DFT results

Mg2Zr5N8 in Immm by r2SCAN meta-GGA → magnetic moment 0.00 μ_B/atom
ZnMoO4 in P2/c by r²SCAN+rVV10 → magnetic moment 0.00 μ_B/atom
rhombohedral Al5 Mo1 in R-3c by r2SCAN meta-GGA → magnetic moment 0.00 μ_B/atom
cubic Hf1 Li1 Mg1 Pd1 in F-43m by r2SCAN meta-GGA → magnetic moment 0.23 μ_B/atom
orthorhombic Lu2 Pt3 Zr3 in Ama2 by r2SCAN meta-GGA → magnetic moment 0.00 μ_B/atom
tetragonal Al2 Ba1 Pt2 in P4/nmm by r2SCAN meta-GGA → magnetic moment 0.00 μ_B/atom
LuCuS2 in P3m1 by r2SCAN meta-GGA → magnetic moment 0.00 μ_B/atom
tetragonal Be1 O2 Sr1 in I-42d by r2SCAN meta-GGA → magnetic moment 0.00 μ_B/atom
LiNbO3-type PbZnO3 by r²SCAN+rVV10 → magnetic moment 0.00 μ_B/atom
orthorhombic Li4 N3 Ta1 in Ibca by r2SCAN meta-GGA → magnetic moment 0.00 μ_B/atom
rhombohedral Be2 F8 K2 Pb1 in R-3m by r2SCAN meta-GGA → magnetic moment 0.00 μ_B/atom
hexagonal In1 Pd1 Sm1 in P-62m by r2SCAN meta-GGA (remark: 4f moments left out) → magnetic moment 0.00 μ_B/atom
trigonal Ga1 Hf11 N12 in P3m1 by r2SCAN meta-GGA → magnetic moment 0.00 μ_B/atom
orthorhombic In5 Rh3 Sn2 in Fmmm by r2SCAN meta-GGA → magnetic moment 0.00 μ_B/atom
monoclinic O6 Re1 Ta1 in C2 by r²SCAN+rVV10 → magnetic moment 0.00 μ_B/atom
hexagonal Ge4 Pb1 Rh6 in P-6m2 by r2SCAN meta-GGA → magnetic moment 0.00 μ_B/atom